Computed values

ZnN₂F₂ in C2/m, no. 12, P = 1 GPa / vdW-DF2 (remark: without LO-TO splitting) / highest zone-center phonon 2420 cm⁻¹
CdPbPAs in R3m, no. 160 / DFT-PBEsol (remark: without LO-TO splitting) / highest zone-center phonon 277 cm⁻¹
HfMn₃CuZn in R3m, no. 160 / DFT-r2SCAN (remark: without LO-TO splitting) / highest zone-center phonon 346 cm⁻¹
Cd₂SnSiP₄ in I4̄, no. 82, biaxially strained by +2.4% in the (110) plane / DFT-r2SCAN (remark: without LO-TO splitting) / highest zone-center phonon 441 cm⁻¹
SnSi₇ in Cm, no. 8, biaxially strained by -1.6% in the (001) plane / DFT-PBEsol (remark: without LO-TO splitting) / highest zone-center phonon 511 cm⁻¹
MgSnO₃ in Cmcm, no. 63 / DFT-PBEsol (remark: without LO-TO splitting) / highest zone-center phonon 660 cm⁻¹
Mg₂Hg₂STe₃ in Pmm2, no. 25 / DFT-HSE06 (remark: without LO-TO splitting) / highest zone-center phonon 336 cm⁻¹
AlAsSiSe in P3m1, -1% uniaxial strain along [11-20] / HSE06+D3 (remark: without LO-TO splitting) / highest zone-center phonon 508 cm⁻¹
BaTe in P6₃/mmc, no. 194 / DFT-PBEsol (remark: without LO-TO splitting) / highest zone-center phonon 117 cm⁻¹
ScIn₂AlN₄ in R3̄m, no. 166, P = 4 GPa / DFT-r2SCAN (remark: without LO-TO splitting) / highest zone-center phonon 676 cm⁻¹
K₂CaCdP₂ in P4̄m2, no. 115 / PET-OMat-S (machine-learned potential) (remark: without LO-TO splitting) / highest zone-center phonon 275 cm⁻¹
TiCoSi in P4/nmm, no. 129 / DFT-PBEsol (remark: without LO-TO splitting) / highest zone-center phonon 430 cm⁻¹
Mg₂SnGeN₄ in Pmn2₁, no. 31, [100] axis strained uniaxially by -0.5% / DFT-r2SCAN (remark: without LO-TO splitting) / highest zone-center phonon 732 cm⁻¹
LuSe₂ in C2/m, no. 12 / DFT-r2SCAN (remark: without LO-TO splitting) / highest zone-center phonon 292 cm⁻¹
ZnCd3SSe2Te in Cm, +2% uniaxial strain along [010] / DFT-PBEsol (remark: without LO-TO splitting) / highest zone-center phonon 266 cm⁻¹
GaAl₂As₃ in I4̄m2, no. 119, biaxially strained by -2.4% in the (110) plane / DFT-r2SCAN (remark: without LO-TO splitting) / highest zone-center phonon 400 cm⁻¹
InGaAl2Sb4 in P3m1 / DFT-r2SCAN (remark: without LO-TO splitting) / highest zone-center phonon 324 cm⁻¹
Pd₂Tl₃ in P3̄m1, no. 164, biaxially strained by -1.6% in the (101̄0) plane / DFT-r2SCAN (remark: without LO-TO splitting) / highest zone-center phonon 158 cm⁻¹
HgGaSbTe in R3m, no. 160 / DFT-r2SCAN (remark: without LO-TO splitting) / highest zone-center phonon 207 cm⁻¹
TiAgCu4 in F-43m / DFT-r2SCAN (remark: without LO-TO splitting) / highest zone-center phonon 357 cm⁻¹
Be₅Pt in F4̄3m, no. 216, under +1.12% shear between [001] and [110] / DFT-r2SCAN (remark: without LO-TO splitting) / highest zone-center phonon 896 cm⁻¹
HgMg4STe4 in R3m / DFT-r2SCAN (remark: without LO-TO splitting) / highest zone-center phonon 361 cm⁻¹
Ti₄GaSn in P6̄m2, no. 187 / PET-MAD-S 1.6 (machine-learned potential) (remark: without LO-TO splitting) / highest zone-center phonon 307 cm⁻¹
PbCdSn₂Se₄ in P2/m, no. 10, [100] axis strained uniaxially by -1.5% / DFT-PBEsol (remark: without LO-TO splitting) / highest zone-center phonon 152 cm⁻¹